First-principles data

| formula | case | method | remark | Al–C bond length in the adsorbate [angstrom] | C–H bond length in the adsorbate [angstrom] |
|---|---|---|---|---|---|
| Al(CH3)2 adsorbed on Al/Sc-terminated Al3Sc(111) precovered with 8.6 Cl per nm² | 1.16 nm² cell | rev-vdW-DF2 | the layer rearranges into a higher form than its reference, and a lower one may exist | 1.95 | 1.10 |